First-principles data

Calculations on the Y3IrAg2(10-10) surface [P-3m1] (thickness t = 8.6 Å) with DFT-PBEsol yield a work function of 3.4 eV. Calculations on K3H2Cl [P-3m1] with DFT-PBEsol yield a cell volume per atom of 25 Å3/atom. With DFT-r2SCAN, we obtain for MgYAu2 [P4/mmm] a cell volume per atom of 20 Å3/atom. With DFT-PBEsol, we obtain for a neutral titanium vacancy in TiNbC2 [P4/mmm] (pure-element reservoirs, 32-atom supercell) a formation enthalpy of 6.9 eV. Calculations on the Nb4AuAlC2(11-20) surface [P-6m2] (thickness t = 4.7 Å) with DFT-HSE06 yield a density of states within about 0.2 eV of the Fermi energy of 0.360 states/eV per atom. Calculations on the MoRhCo2(11-20) surface [P3m1] (thickness t = 8.0 Å) with r²SCAN+rVV10 yield a work function of 4.4 eV. Calculations on a neutral hydrogen interstitial in NbSi [P2_13] (Si-rich case, periodic cell with 32 atoms) with SCAN (remark: doubtful: it includes the strain energy of another functional's geometry) yield a formation enthalpy of -0.3 eV. Calculations on Al5GaTe6 [Cm] with rVV10 (remark: doubtful: it relaxed to a cell whose proportions differ from the given one's by over 8%) yield a B_0 of 26 GPa. Calculations on In4GaTe3Se2 [C2/m] with MS-PBEl yield a density of states within about 0.4 eV of the Fermi energy of 0.434 states/eV per atom. Calculations on the ScAl2(11-20) surface [P6/mmm] (thickness t = 6.7 Å) with PET-OMat-S (machine-learned potential) yield an E_surf of 1.2 J/m². With DFT-r2SCAN, we obtain for Hf2Zn3Al3 [Pmmm] a density of states within about 0.4 eV of the Fermi energy of 0.262 states/eV per atom. With DFT-PBEsol, we obtain for a sheet of Pt3TeSe5 (remark: doubtful) an IP of 5.7 eV. With EAM (force field), we obtain for Ti2Ni5Pd [I4/mmm] a transverse sound velocity v_t of the polycrystalline aggregate of 2.311 km s⁻¹ and a Debye temperature from elastic constants of 328.4 K. Calculations on substitutional silver on the gold site in Co2AuSi4 [R-3m] (site fraction 1/4) with DFT-r2SCAN yield a unit-cell parameter a of 3.690 Å, a cell length c of 24.73 Å, a mean distance between the dopant and its 8 nearest neighbours of 2.727 Å and a ΔV/V (per-atom volumes) of 0.819 %. With DFT-PBEsol, we obtain for Se substituting for Te in SbGaS2Te [Cc] (1 in 6) an energy of substitution of -0.3 eV. With DFT-PBEsol, we obtain for a neutral Au vacancy (next to 10 Au and 2 Cu) in Au5Cu [P-62m] (36-atom cell) a density of states within about 0.4 eV of the Fermi energy of 0.339 states/eV per atom. With DFT-r2SCAN, we obtain for a neutral As vacancy in RbAsO2 [Pbcm] (32-atom cell) a mean outward NN displacement Δr around the defect of -0.334 Å and a displacement d_max of the most displaced host atom of 1.756 Å. With HISS, we obtain for substitutional selenium on the oxygen site (site 1 of 3) in potassium pyrovanadate (K4V2O7) [C2/m] (3.57% Se substitution) a theoretical widest band gap in the vicinity of the Fermi level of 4.655 eV and a theoretical occupied-unoccupied gap of 4.655 eV. Calculations on the LaPdGa(10-10) surface [P-62m] (thickness t = 6.2 Å) with DFT-PBEsol (remark: doubtful) yield a density of states within about 0.2 eV of the Fermi energy of 0.774 states/eV per atom. With DFT-r2SCAN, we obtain for a neutral platinum vacancy in FePtCu2 [P4mm] (32-atom simulation cell) a density of states within about 0.4 eV of the Fermi energy of 0.568 states/eV per atom, a spin polarization near the Fermi level of -45.88 %, a net μ_spin per cell of 26.81 μ_B and a maximum site-projected spin moment of 3.208 μ_B. Calculations on substitutional antimony on the cobalt site (12-fold site) in gamma′-tetracobalt nitride (site fraction 1/28) with DFT-HSE06 yield a net μ_spin per cell of 47.52 μ_B and a maximum site-projected spin moment of 2.275 μ_B. With rev-vdW-DF2, we obtain for a neutral cobalt-on-nickel antisite defect (site 3 of 3) in RuCo2Ni3Al6 [I4mm] (pure-element reservoirs, 24-atom supercell) (remark: doubtful: it includes the strain energy of another functional's geometry) a formation enthalpy of 0.1 eV. Calculations on the Sc2IrPt(110) surface [P4/mmm] (thickness t = 4.5 Å) with r²SCAN+SOC (remark: doubtful) yield a density of states within about 0.2 eV of the Fermi energy of 0.667 states/eV per atom. With MACE-MPA-0 (machine-learned potential), we obtain for a neutral H interstitial in SrRh4Ga6 [P-6m2] (33-atom cell, from the pure elements) a formation enthalpy of -0.1 eV. Calculations on Ba2Ge6Te7Se [Cm] with PET-OMat-S (machine-learned potential) (remark: doubtful: the cell and its end members may not have kept one structure) yield a BaGe3Se4–BaGe3Te4 mixing energy (Pm endmembers as reference) of 12.94 meV/atom. With MACE-MPA-0 (machine-learned potential), we obtain for Cu2AgAuGa4O8 [C2/m] a cell volume per atom of 12 Å3/atom. With mTASK, we obtain for Ta2MoWS3Se5 [Cm] a density of states within about 0.4 eV of the Fermi energy of 0.295 states/eV per atom. With SCAN+rVV10, we obtain for substitutional lutetium on the bismuth site in rhombohedral bismuth selenide (site fraction 1/14) (remark: doubtful: it includes the strain energy of another functional's geometry) an energy of substitution of -4.1 eV. With DFT-PBEsol, we obtain for the Sc3Rh4Cu(10-10) surface [R-3m] (thickness t = 3.8 Å) a work function of 3.8 eV. With DSH, we obtain for substitutional gallium on the lead site in cesium lead bromide (CsPbBr3) [R-3c] (site fraction 1/6) a theoretical occupied-unoccupied gap of 0.000 eV. With DFT-PBEsol, we obtain for Rb2LiHgF6 [Fm-3m] a density of states within about 0.4 eV of the Fermi energy of 0.457 states/eV per atom, a Hill shear modulus of 14.84 GPa, an isotropic Young's modulus in the Voigt–Reuss–Hill (VRH) scheme of 39.95 GPa, a C11 of 54.63 GPa, a C12 of 37.48 GPa and a C44 of 21.43 GPa. With MACE-MPA-0 (machine-learned potential), we obtain for NaTeAsO5 [P-1] a B_0 of 31 GPa.